Simulation summary

Within DFT-PBEsol, the (110) face of Ru-Co-Pt-Al compound Ru₂CoPtAl₄ (No. 123) (6.3 Å film) is found to have a density of states within about 0.2 eV of the Fermi level of 0.805 states/eV per atom. MgPbCSe (No. 160) was studied in DFT-PBEsol, where its density of states within about 0.2 eV of the Fermi level equals 0.261 states/eV per atom and its mean Fermi velocity equals 2.695 10⁵ m/s. Within DFT-r2SCAN, a 2D sheet of 2H-tantalum(IV) sulfide (No. 194) (4 layers) is found to have a density of states within about 0.2 eV of the Fermi level of 0.727 states/eV per atom. Within r²SCAN+rVV10, a hcp iridium(101̄0) slab (11.9 Å film) is found to have a density of states within about 0.2 eV of the Fermi level of 1.366 states/eV per atom. Within DFT-PBE, the (110) face of Nb-W compound NbW₆ (No. 12) (13.2 Å film) is found to have a density of states within about 0.2 eV of the Fermi level of 0.625 states/eV per atom. Within PBE+D3(BJ), a 2D sheet of 1T-niobium disulphide (2 layers) is found to have a density of states within about 0.2 eV of the Fermi level of 0.581 states/eV per atom. A (100) thin film of Ta-Ga compound TaGa₃ (about 10 Å thick, with Pd for the outermost Ga) was studied in DFT-PBEsol, where its density of states within about 0.2 eV of the Fermi level equals 0.729 states/eV per atom. Within DFT-PBE, a Ti₂GeSi₃(001) slab (No. 13) (8.6 Å film) is found to have a density of states within about 0.2 eV of the Fermi level of 0.701 states/eV per atom. The (10-10) surface of PdNi2 (P-3m1) (9.1 Å film) was studied in DFT-r2SCAN, where its density of states within about 0.2 eV of the Fermi level equals 0.966 states/eV per atom, its spin polarisation near the Fermi level equals -67.18 % and its largest spin moment on one atom equals 0.946 μB. Within DFT (LDA), niobium diarsenide (No. 12) is found to have a density of states within about 0.2 eV of the Fermi level of 0.098 states/eV per atom. Within DFT-PBEsol, body-centered cubic tantalum metal is found to have a density of states within about 0.2 eV of the Fermi level of 1.305 states/eV per atom and a mean Fermi velocity of 6.128 10⁵ m/s. a Pd₂GeSi(100) slab (No. 31) (5.2 Å film) was studied in WC, where its density of states within about 0.2 eV of the Fermi level equals 0.362 states/eV per atom. A 2D sheet of Mo₄STe₇ (No. 6) (2 layers) was studied in vdW-DF-cx, where its density of states within about 0.2 eV of the Fermi level equals 0.323 states/eV per atom. A (100) thin film of gallium(III) antimonide (about 11 Å thick, with Bi for the outermost Sb) was studied in DFT-r2SCAN, where its density of states within about 0.2 eV of the Fermi level equals 0.303 states/eV per atom. The (100) surface of NbIrSi (Pnma) (12.8 Å film) was studied in DFT-PBEsol, where its density of states within about 0.2 eV of the Fermi level equals 0.441 states/eV per atom. a cobalt monoaluminide(101̄1) slab (No. 166) (9.3 Å film) was studied in DFT-PBE, where its density of states within about 0.2 eV of the Fermi level equals 0.676 states/eV per atom and its largest spin moment on one atom equals 1.380 μB. Within DFT-PBEsol, the (112̄0) face of TaNbC₂ (tantalum niobium carbide) (No. 187) (4.5 Å film) is found to have a density of states within about 0.2 eV of the Fermi level of 0.609 states/eV per atom. NbW₂S₆ (niobium tungsten sulfide) (No. 8) was studied in DFT-r2SCAN, where its density of states within about 0.2 eV of the Fermi level equals 0.302 states/eV per atom. The (112̄0) face of SnPbGe₂ (tin lead germanide) (No. 160) (6.7 Å film) was studied in PBE+D3(BJ), where its density of states within about 0.2 eV of the Fermi level equals 0.429 states/eV per atom. Within DFT-PBE, the (0001) face of LiFe₆Ge₄ (lithium iron germanide) (No. 166) (6.4 Å film) is found to have a density of states within about 0.2 eV of the Fermi level of 0.732 states/eV per atom, a spin polarisation near the Fermi level of -26.66 % and a largest spin moment on one atom of 2.076 μB. The (110) face of Fe-Ni-Zn compound FeNi₂Zn (No. 47) (6.1 Å film) was studied in DFT-PBE, where its density of states within about 0.2 eV of the Fermi level equals 0.717 states/eV per atom, its spin polarisation near the Fermi level equals -46.48 % and its largest spin moment on one atom equals 2.871 μB. Within vdW-DF-cx, a 2D sheet of SnSTe (No. 156) (1 layer) is found to have a density of states within about 0.2 eV of the Fermi level of 0.422 states/eV per atom. The (100) face of Ca₃GaAl₂Sb (calcium gallium aluminum antimonide) (No. 44) (6.5 Å film) was studied in DFT (LDA), where its density of states within about 0.2 eV of the Fermi level equals 0.444 states/eV per atom. The (110) surface of Li2AuGa (F-43m) (8.7 Å film) was studied in DFT-r2SCAN, where its density of states within about 0.2 eV of the Fermi level equals 0.268 states/eV per atom. Within DFT-PBEsol, a face-centered cubic platinum(111) slab (11.5 Å film) is found to have a density of states within about 0.2 eV of the Fermi level of 2.082 states/eV per atom. Within DFT (LDA), the (11-20) surface of Zr2CS MAX phase (P63/mmc) (6.8 Å film) is found to have a density of states within about 0.2 eV of the Fermi level of 0.541 states/eV per atom. The (100) surface of Ca2Au2Pb (P4/mbm) (7.9 Å film) was studied in WC (remark: doubtful), where its density of states within about 0.2 eV of the Fermi level equals 0.594 states/eV per atom. TiSiGe (No. 22) was studied in DFT-PBE, where its density of states within about 0.2 eV of the Fermi level equals 0.364 states/eV per atom. Within DFT-PBEsol, ZrNbC₂ (zirconium niobium carbide) (No. 166) is found to have a density of states within about 0.2 eV of the Fermi level of 0.315 states/eV per atom and a mean Fermi velocity of 6.336 10⁵ m/s. Within DFT (LDA), the (100) surface of Ni4GeSi (Pmn21) (3.7 Å film) is found to have a density of states within about 0.2 eV of the Fermi level of 0.988 states/eV per atom. Within DFT-PBEsol, the (001) surface of Cu (Fm-3m) (5.5 Å film) is found to have a density of states within about 0.2 eV of the Fermi level of 0.331 states/eV per atom. hexagonal molybdenum monophosphide was studied in DFT-PBEsol, where its density of states within about 0.2 eV of the Fermi level equals 0.391 states/eV per atom and its mean Fermi velocity equals 6.223 10⁵ m/s.